DFT results

WVS2Te2, atomically thin sheet, biaxial in-plane strain ε = +3% | DFT (r2SCAN) (remark: doubtful) | N(E) within ~0.2 eV of E_F: 0.332 states/eV per atom | degree of spin polarisation around E_F: -36.28 %
dibismuth tritelluride, atomically thin sheet, biaxial in-plane strain ε = -1% | PW91 | lowest zone-centre optic mode frequency (negative when imaginary): 38.79 cm^-1